{"formula": "Fe3Al", "case": "(10-10)-oriented slab, ~9 Å thick ({10-10} of the parent hexagonal lattice), outermost Fe replaced by Mn", "xc": "DFT (PBEsol)", "electronic density of states near the Fermi level (within about 0.2 eV) [states/eV per atom]": 1.013, "spin polarization P close to the Fermi level [%]": -9.78, "max. atomic spin moment ms [Bohr magnetons]": 1.849}
{"formula": "TiRh2", "case": "(010)-oriented slab, thickness ≈ 12 Å", "xc": "DFT (PBEsol)", "electronic density of states near the Fermi level (within about 0.2 eV) [states/eV per atom]": 0.842}
{"formula": "NbAu2 (10-10) surface", "sg": "P6/mmm", "case": "thickness t = 4.0 Å", "xc": "HSEsol+SOC", "electronic density of states near the Fermi level (within about 0.2 eV) [states/eV per atom]": 1.068}
{"formula": "BaPd2Sn2 (100) surface", "sg": "P4/nmm", "case": "thickness t = 4.7 Å", "xc": "r²SCAN+D3(BJ)-ATM", "electronic density of states near the Fermi level (within about 0.2 eV) [states/eV per atom]": 0.598}
{"formula": "Zr3Nb2N5", "sg": "C2/m", "xc": "WC", "electronic density of states near the Fermi level (within about 0.2 eV) [states/eV per atom]": 0.321}
{"formula": "ZrAu2 (100) surface", "sg": "I4/mmm", "case": "thickness t = 5.3 Å", "xc": "DFT-LDA", "remark": "doubtful", "electronic density of states near the Fermi level (within about 0.2 eV) [states/eV per atom]": 0.802}
{"formula": "SrMgGa4", "case": "(10-10)-oriented slab, film thickness ~12 Å, plane indexed on the ordered lattice, Al replacing the outermost Ga atoms", "xc": "DFT (PBEsol)", "remark": "doubtful", "electronic density of states near the Fermi level (within about 0.2 eV) [states/eV per atom]": 0.444}
{"formula": "Nb5V", "sg": "C2/m", "xc": "optB88-vdW", "electronic density of states near the Fermi level (within about 0.2 eV) [states/eV per atom]": 1.569}
{"formula": "GdP (001) surface", "sg": "Fm-3m", "case": "thickness t = 11.3 Å", "xc": "r2SCAN meta-GGA", "electronic density of states near the Fermi level (within about 0.2 eV) [states/eV per atom]": 0.048, "max. atomic spin moment ms [Bohr magnetons]": 6.795}
{"formula": "Ge2SbS3", "sg": "P21/m", "case": "sheet, 2 layers", "xc": "rVV10", "electronic density of states near the Fermi level (within about 0.2 eV) [states/eV per atom]": 0.199}
{"formula": "MgYAl4", "case": "(100)-oriented slab, ~9 Å thick ({11-20} of the parent hexagonal lattice), outermost Mg replaced by Zn", "xc": "r2SCAN meta-GGA", "remark": "doubtful", "electronic density of states near the Fermi level (within about 0.2 eV) [states/eV per atom]": 0.414}
{"formula": "ScV4Ru5", "sg": "P4/mmm", "case": "(110) surface, 6.4 Å film", "xc": "DFT (PBEsol)", "electronic density of states near the Fermi level (within about 0.2 eV) [states/eV per atom]": 0.898}
{"formula": "NiB", "sg": "I41/amd", "case": "(110) surface, 6.2 Å film", "xc": "DFT (PBEsol)", "electronic density of states near the Fermi level (within about 0.2 eV) [states/eV per atom]": 0.455}
{"formula": "Zr2NiZn3 (10-10) surface", "sg": "P6_3/mmc", "case": "thickness t = 4.4 Å", "xc": "r2SCAN meta-GGA", "electronic density of states near the Fermi level (within about 0.2 eV) [states/eV per atom]": 0.978}
{"formula": "TaWCr2 (110) surface", "sg": "Fm-3m", "case": "thickness t = 4.3 Å", "xc": "HSE06 hybrid DFT", "electronic density of states near the Fermi level (within about 0.2 eV) [states/eV per atom]": 0.672}
{"formula": "FeCoPt", "sg": "P-6m2", "xc": "rev-vdW-DF2+SOC", "electronic density of states near the Fermi level (within about 0.2 eV) [states/eV per atom]": 0.684, "max. atomic spin moment ms [Bohr magnetons]": 2.697, "largest absolute orbital contribution to an atom's magnetic moment [Bohr magnetons]": 0.065}
{"formula": "Ba3Au4", "case": "(010)-oriented slab, approximately 12 Å thick, with Ni on the outermost Au sites", "xc": "r2SCAN meta-GGA", "electronic density of states near the Fermi level (within about 0.2 eV) [states/eV per atom]": 0.580, "spin polarization P close to the Fermi level [%]": -2.27, "max. atomic spin moment ms [Bohr magnetons]": 0.511}
{"formula": "Ni2AgSn", "sg": "Ama2", "case": "(010) surface, 9.6 Å film", "xc": "HSE06 hybrid DFT", "electronic density of states near the Fermi level (within about 0.2 eV) [states/eV per atom]": 0.467}
{"formula": "Hf2Ga2Al (100) surface", "sg": "Fdd2", "case": "thickness t = 9.3 Å", "xc": "HSE03", "electronic density of states near the Fermi level (within about 0.2 eV) [states/eV per atom]": 0.520}
{"formula": "Ta4In", "sg": "I4/m", "case": "(001) surface, 5.2 Å film", "xc": "HSE06 hybrid DFT", "remark": "doubtful", "electronic density of states near the Fermi level (within about 0.2 eV) [states/eV per atom]": 0.669}
{"formula": "Ir3B2", "sg": "Fdd2", "case": "(010) surface, 12.0 Å film", "xc": "DFT-LDA", "electronic density of states near the Fermi level (within about 0.2 eV) [states/eV per atom]": 0.637}
{"formula": "MoFe2Pt3", "sg": "P4/mmm", "xc": "DFT-LDA", "electronic density of states near the Fermi level (within about 0.2 eV) [states/eV per atom]": 0.697, "spin polarization P close to the Fermi level [%]": -15.93, "max. atomic spin moment ms [Bohr magnetons]": 2.880}
{"formula": "RbWCl6 (11-20) surface", "sg": "R-3m", "case": "thickness t = 14.2 Å", "xc": "DFT (PBEsol)", "electronic density of states near the Fermi level (within about 0.2 eV) [states/eV per atom]": 1.375}
{"formula": "Mn2Ni4Zn3", "sg": "C2/m", "xc": "DFT-LDA", "electronic density of states near the Fermi level (within about 0.2 eV) [states/eV per atom]": 0.519, "spin polarization P close to the Fermi level [%]": 10.89, "max. atomic spin moment ms [Bohr magnetons]": 2.968}
{"formula": "Ag5Cu4", "sg": "I4/mmm", "xc": "HSE06 hybrid DFT", "electronic density of states near the Fermi level (within about 0.2 eV) [states/eV per atom]": 0.249}
{"formula": "Pd6Cu2Ge (10-10) surface", "sg": "P-62m", "case": "thickness t = 12.5 Å", "xc": "WC", "electronic density of states near the Fermi level (within about 0.2 eV) [states/eV per atom]": 0.465}
{"formula": "Pd3CuIn2", "sg": "P4/mmm", "case": "(101) surface, 9.2 Å film", "xc": "r²SCAN+SOC", "electronic density of states near the Fermi level (within about 0.2 eV) [states/eV per atom]": 0.411}
{"formula": "IrB", "case": "(11-20) film, about 14 Å thick, with Ni for the outermost Ir", "xc": "r2SCAN meta-GGA", "electronic density of states near the Fermi level (within about 0.2 eV) [states/eV per atom]": 0.311}
{"formula": "IrSnSe4", "sg": "C2/m", "case": "2D sheet, 1-layer slab", "xc": "HSE06+D3(BJ)", "electronic density of states near the Fermi level (within about 0.2 eV) [states/eV per atom]": 0.492}
{"formula": "PdAg3 (100) surface", "sg": "Pmmn", "case": "thickness t = 9.3 Å", "xc": "HSE06 hybrid DFT", "electronic density of states near the Fermi level (within about 0.2 eV) [states/eV per atom]": 0.240}
{"formula": "CrMn2Ga", "sg": "P4/mmm", "xc": "r2SCAN meta-GGA", "remark": "doubtful", "electronic density of states near the Fermi level (within about 0.2 eV) [states/eV per atom]": 0.536, "Fermi velocity averaged over the Fermi surface [10⁵ m/s]": 3.777, "spin polarization P close to the Fermi level [%]": -19.83, "max. atomic spin moment ms [Bohr magnetons]": 3.810}
{"formula": "ZrPt2Si2", "sg": "P4/nmm", "xc": "HSE06 hybrid DFT", "electronic density of states near the Fermi level (within about 0.2 eV) [states/eV per atom]": 0.298}